DFT results

Calculations on P<sub>4</sub>Te<sub>3</sub> (R-3m, no. 166) with rVV10 yield an atomic volume of 24.2 Å3/atom.

With SevenNet-0 (machine-learned potential), we obtain for ScInO<sub>3</sub> (Pm-3m, no. 221) a polycrystalline longitudinal sound velocity of 5.542 km s⁻¹, a transverse acoustic velocity v<sub>T</sub> in polycrystalline form of 2.163 km s⁻¹ and a Debye temperature from elastic wave velocities of 306.1 K.

With DFT (PBEsol), we obtain for TaNbC (P3m1, no. 156) ((0001)-plane biaxial strain: +1.5%, cell clamped out of plane) a calculated band gap of 0.00 eV.

Calculations on Sc2Ge2Se5 (P-3m1) with DFT (PBE) yield a CBM effective mass of 0.24 m₀.